When Ge replacing Nb in 1T-NbS2 (1 out of 9) is calculated with r2SCAN+SOC (remark: doubtful: it includes the strain energy of another functional's geometry), the substitution energy E_sub is 2.8 eV.
We ran MS1 on Bi replacing Sn in Ruddlesden–Popper Ba3Sn2O7 (1 out of 4) (remark: doubtful: it includes the strain energy of another functional's geometry) and found that its substitution energy E_sub is 2.8 eV.
When Zn replacing Co in ZrTaCoSi2 (No. 119) (1 out of 5) is calculated with MACE-MPA-0 (machine-learned potential), the substitution energy E_sub is 0.6 eV.
We ran LDA on Au replacing Nb (5-fold site) in Ba2Nb5O9 (No. 123) (1 out of 10) (remark: doubtful: it includes the strain energy of another functional's geometry) and found that its substitution energy E_sub is 4.9 eV.
We ran WC on Zr replacing Al (6-fold site) in δ-Al3Ni2 (1 out of 18) (remark: doubtful: it includes the strain energy of another functional's geometry) and found that its substitution energy E_sub is 1.3 eV.
We ran r2SCAN on Mn replacing Co (site 1 of 3) in Ru2RhCo3Al6 (No. 1) (1 out of 9) (remark: doubtful: the cells may be in different spin or electronic states, so their differences needn't come from the stated change) and found that its substitution energy E_sub is 0.1 eV.
We ran PET-OMat-S (machine-learned potential) on Li substituting for Pd (next to 2 Mn, 2 Ni and 8 Pd) in MnPd6Ni (P4/mmm) (1 in 24) and found that its substitution energy E_sub is -0.6 eV.
We ran SevenNet-0 (machine-learned potential) on Y replacing Au in tetra-auricupride (AuCu) (1 out of 16) and found that its substitution energy E_sub is -1.1 eV.